At the r2SCAN+rVV10 level, orthorhombic BiAsSe₃ (Pnma) shows a shear modulus G of 10 GPa and a Young's modulus of 27 GPa.

At the r²SCAN level, rhombohedral TiTa₃ (R3m) shows a shear modulus G of 51 GPa and a Young's modulus of 140 GPa.

According to r²SCAN, tetragonal SrLu₂H₄O₂ (I4/mmm) has a shear modulus G of 39 GPa and a Young's modulus of 101 GPa.

At the r²SCAN level, tetragonal RuSi₂ (P4/mmm) shows a shear modulus G of 110 GPa and a Young's modulus of 278 GPa.

At the DFT-LDA level, cubic Lu₂RhIr (Fm3̄m) shows a shear modulus G of 53 GPa and a Young's modulus of 144 GPa.

According to GGA-PBEsol, tetragonal Ni₂Ir₂Pt (I4/mmm) has a shear modulus G of 145 GPa and a Young's modulus of 375 GPa.

At the r²SCAN level, trigonal Mg₄B₂O₃ (P3̄m1) shows a shear modulus G of 121 GPa and a Young's modulus of 290 GPa.

According to GGA-PBEsol, hexagonal Sc₂PbN (P6₃/mmc) has a shear modulus G of 73 GPa and a Young's modulus of 179 GPa.

According to r2SCAN+rVV10, RhTa13O34 (P-1) has a shear modulus G of 82 GPa and a Young's modulus of 207 GPa.

At the r²SCAN level, orthorhombic RbSbF₄ (Ama2) shows a shear modulus G of 9 GPa and a Young's modulus of 23 GPa.

According to r²SCAN, trigonal ScBeB₂ (P3̄m1) has a shear modulus G of 112 GPa and a Young's modulus of 271 GPa.

At the r²SCAN level, tetragonal Mg₂SeS (I4̄2d) shows a shear modulus G of 19 GPa and a Young's modulus of 52 GPa.

At the r²SCAN level, cubic HfTi₃Ir₄Sn₄ (P4̄3m) shows a shear modulus G of 43 GPa and a Young's modulus of 119 GPa.

According to r2SCAN+D4, hexagonal NbTe₂ (P6₃/mmc) has a shear modulus G of 18 GPa and a Young's modulus of 45 GPa.

At the r²SCAN level, orthorhombic Ta₇Re₄B₄ (Immm) shows a shear modulus G of 192 GPa and a Young's modulus of 475 GPa.

At the r²SCAN level, cubic TiNiZn₂ (Fm3̄m) shows a shear modulus G of 48 GPa and a Young's modulus of 129 GPa.